Calculated properties

Calculations on one CO2 molecule in amorphous phase of GeS$_2$ (at one cell's bottleneck, in a ring of 10 Ge and 10 S atoms, centred 2.76 Å from the nearest atom of the undisturbed glass, closest contact O to S 2.96 Å) with r2SCAN+rVV10 (remark: a learned potential made the glass) yield a hop length of 2.9 Å, a maximum net displacement of a glass atom in the jump over the barrier of 0.4 Å, a diffusion barrier of that individual hop from its less stable site, with coarser settings of 0.16 eV and a diffusion barrier of that individual hop from its more stable site, with coarser settings of 0.21 eV. Calculations on one triplet O2 molecule in amorphous phase of Ta$_2$O$_5$ (at the bottleneck of one simulation cell, centered 2.19 Å from the nearest atom of the unperturbed glass, shortest guest–host contact O···O 2.29 Å) with r2SCAN+rVV10 (remark: a learned potential made the glass; bonds of the glass change; the search can miss sites where the gas takes an electron or reacts; the gas only turns or shifts at the saddle; the top is approximate, as no saddle converged) yield a hop length of 0.4 Å, a maximum net displacement of a glass atom in the jump over the barrier of 2.4 Å, a diffusion barrier of that individual hop from its less stable site, with coarser settings of 0.49 eV and a diffusion barrier of that individual hop from its more stable site, with coarser settings of 1.30 eV.